Computed values

crystal	case	method	remark	result
the aqueous cleavage of the Si-C bond of Si(OH)2F-CH2SiH3 (a cluster model of SiC or SiCO) by acid hydrolysis with H3O⁺	3 further explicit waters, etchant at 1 mol/L, direct path with no adduct	ωB97M-V/C-PCM//B3LYP-D4	this method missed its lab check; probably too high, as the hydronium must stay beside the bond	Gibbs energy of the reactant complex relative to the separated reactants (25 °C) 36.7 kJ/mol; Gibbs energy of the first transition state relative to the separated reactants (H transfer, 25 °C) 169.7 kJ/mol; Gibbs energy of the intermediate relative to the separated reactants (with the bond whole, 25 °C) 157.9 kJ/mol; Gibbs energy of the product complex relative to the separated reactants (25 °C) -18.4 kJ/mol
aqueous silicon–hydrogen bond oxidation in the Si(SiH3)2(OH)–H cluster model of Si with HO2⁻ as the oxidant	1 M etchant, +3 explicit H2O, multi-step oxidation	LC-ωPBE-D3(BJ)/SMD//B3LYP-D4	this method missed its lab check	Gibbs energy of the reactant complex relative to the separated reactants (25 °C) -13.1 kJ/mol; Gibbs energy of the first transition state relative to the separated reactants (Si-O forms, 25 °C) 21.1 kJ/mol; Gibbs energy of the intermediate relative to the separated reactants (adduct, 25 °C) 5.7 kJ/mol; Gibbs energy of the second transition state relative to the separated reactants (H-O forms, Si-H breaks, O-O breaks and H transfer, 25 °C) 71.8 kJ/mol; Gibbs energy of the product complex relative to the separated reactants (25 °C) -446.6 kJ/mol
silicon–hydrogen bond hydrolysis by liquid water for silicon modeled as a Si(SiH3)F2-H cluster	associative reaction in pure water with 3 more waters included explicitly	ωB97M-V/SMD//B3LYP-D4	this method missed its lab check	Gibbs energy of the reactant complex relative to the separated reactants (25 °C) 17.8 kJ/mol; Gibbs energy of the first transition state relative to the separated reactants (Si-O forms and 2 H transfers, 25 °C) 47.7 kJ/mol; Gibbs energy of the intermediate relative to the separated reactants (adduct, 25 °C) 24.9 kJ/mol; Gibbs energy of the second transition state relative to the separated reactants (Si-H breaks and H transfer, 25 °C) 64.4 kJ/mol; Gibbs energy of the product complex relative to the separated reactants (25 °C) -81.0 kJ/mol
the aqueous cleavage of the Si-Cl bond of SiCl3-Cl by acid hydrolysis with H3O⁺	3 further explicit waters, etchant at 1 mol/L, associative path	ωB97M-V/C-PCM//B3LYP-D4	this method missed its lab check; probably too high, as the hydronium must stay beside the bond	Gibbs energy of the reactant complex relative to the separated reactants (25 °C) 53.7 kJ/mol; Gibbs energy of the first transition state relative to the separated reactants (Si-O forms, 25 °C) 89.7 kJ/mol; Gibbs energy of the intermediate relative to the separated reactants (adduct, 25 °C) 85.3 kJ/mol; Gibbs energy of the second transition state relative to the separated reactants (Si-Cl breaks and 2 H transfers, 25 °C) 102.1 kJ/mol; Gibbs energy of the product complex relative to the separated reactants (25 °C) 44.7 kJ/mol